Simulation summary

r2SCAN+rVV10 gives La8SnBi5 (I-4, #82) a B0 of 53 GPa. r2SCAN+U predicts that AcAlNpO6 (P312, #149) has a number of electrons in occupied 3p states per Al atom of 0.6, a centroid of the occupied Al 3p PDOS (E_VBM = 0) of -3.84 eV, a number of electrons in occupied 6d states per Ac atom of 0.9, a centroid of the occupied Ac 6d PDOS (E_VBM = 0) of -2.84 eV, a number of electrons in occupied 5f states per Ac atom of 0.4 and a centroid of the occupied Ac 5f PDOS (E_VBM = 0) of -2.14 eV. DFT-r2SCAN gives Pd4Cu3Ge2 (C2/m, #12) (remark: metallic, and in good metals electrons carry most of the heat) a B/G ratio of 3.39, a vl of 4.73 km/s, a transverse wave speed cT of 2.18 km/s, a Debye velocity of 2.45 km/s, a Debye temperature (ΘD) of 305 K and a κL,min of 0.88 W m⁻¹ K⁻¹. DFT-r2SCAN gives Sc2Zn3In (Fmmm, #69) a worst-axis resistivity scaling figure of merit ρ0 × λ of 19.3 ×10⁻¹⁶ Ω m² and a spin polarization of the current of -8 %. DFT-r2SCAN gives Mo5RhIr4 (P4/mmm, #123) a shortest Mo–Ir distance of 2.74 Å, a NN Ir–Ir separation of 2.75 Å, a NN Mo–Mo separation of 2.75 Å and a NN Rh–Rh separation of 2.75 Å. DFT-r2SCAN predicts that the 151Eu nuclear gamma resonance (NGR) spectrum of LaEuCuO4 (I4mm, #107) has a europium isomer shift referenced to EuF3 of 1.2 mm/s. DFT-r2SCAN predicts that YSn4 (Imma, #74) has a NN Sn–Sn separation of 3.10 Å and a shortest Y–Sn distance of 3.22 Å. r2SCAN+rVV10 shifted to the HSE06 gap predicts that Sr3Tm2UP6 (C2/m, #12) has a refractive index at 589 nm nearly normal to the ab plane of 3.56, a refractive index n along [010] at λ = 589 nm of 3.83 and a refractive index n at 4° from [100] (λ = 589 nm) of 4.11.